Computed values

clean W(110), surface W atom (bonded to 10 W, and to C of the adsorbate; level with the adsorbate-free surface's top heavy atom; one of 2 alike) beside intact adsorbed benzene, at a coverage of 0.88/nm² | RPBE ΔSCF on r²SCAN+rVV10 geometries (remark: its lab check passed, but had no case like this) | core-level W 4f7/2 binding energy (from the Fermi level, calibrated to one measured line) 31.17 eV | core-level W 4f7/2 binding-energy shift (relative to the substrate's own line) -0.22 eV